At the GGA-PBEsol level, LiAgCl2 in P4/mmm (remark: doubtful) shows an ε(0) of 36.
According to r²SCAN, AgAu₂ in P-3m1 has an E_f of 0.0 eV/atom.
At the LDA level, NiCo₂Si₆(001) surface in Immm (22.5 Å slab) shows a mean nearest-neighbor separation of 2.281 Å, an extent of the slab's atomic coordinates along the surface normal of 20.66 Å and a smallest interatomic separation of 2.243 Å.
According to GGA-PBEsol, Hf₄CN₃(11-20) surface in R-3m (8.0 Å slab) has a computed band-gap energy of 0.0 eV.
According to LDA, a freestanding sheet of Sb₂Te₃ in R-3m (1-layer) has an EA of 4.5 eV.
At the r²SCAN level, a substitutional selenium impurity at the nitrogen site (next to 6 Ti) in Ti₃Hf₂N₅ in Immm (20% Se substitution) shows a density of electronic states g(E) within roughly 0.4 eV on either side of the Fermi level of 0.505 states/eV per atom.
According to GGA-PBE, the (0001) surface of corundum-type Ti2O3 in R-3c (7.0 Å film) has a work function Φ of 3.2 eV. Experimentally, Ti2O3 (R-3c) has a work function of 3.9 eV (single crystal, (10-12) face, UHV cleaved).
At the GGA-PBEsol level, a (100) film of Y2O3 (about 11 Å thick) shows an EA of 1.6 eV.
According to PBE+D3(BJ), a freestanding sheet of In₂BiSbTe₆ in Cm (1-layer) has a cleaving energy of 0.4 J m⁻².
According to GGA-PBE, Ga₂Ag₂ZrSr(100) surface in Imm2 (8.6 Å slab) has a density of electronic states g(E) within roughly 0.2 eV on either side of the Fermi level of 0.786 states/eV per atom.
At the GGA-PBE level, a neutral O vacancy (6-fold site) in Sr2RuNbO6 in I4/m (30-atom cell) shows a mean outward displacement of first-shell atoms from the defect site of -0.078 Å and a maximum host-atom displacement Δr_max of 0.207 Å.
According to GGA-PBEsol, Ge₃Si₃N₈ in P31c has an elastic stiffness constant C13 of 115.1 GPa, an elastic stiffness constant C33 of 385.6 GPa, an elastic stiffness constant C44 of 106.5 GPa, a Hill-averaged Poisson ratio of 0.268 and a H_V (empirical estimate) of 16.63 GPa.
According to GGA-PBEsol, a neutral titanium antisite on the zirconium site in TiZrO₄ in Pnc2 (vs. pure elements, 24 atoms/cell) has a defect formation energy of 1.3 eV.
According to GGA-PBE, a neutral tin vacancy in SnSi₇ in P3m1 (periodic cell with 32 atoms) has a density of electronic states g(E) within roughly 0.4 eV on either side of the Fermi level of 0.205 states/eV per atom.
At the PBE0@PBE level, a freestanding sheet of ZrHf₂S₂Se₄ in Cm (1-layer) shows a computed band-gap energy of 2.0 eV.
According to SevenNet-0 (machine-learned potential), a substitutional gallium impurity at the silicon site in NiPdGeSi in Pmn2₁ (substitution level 1/8) (remark: doubtful: it relaxed to a cell whose proportions differ from the given one's by over 8%) has a substitution energy of 0.0 eV.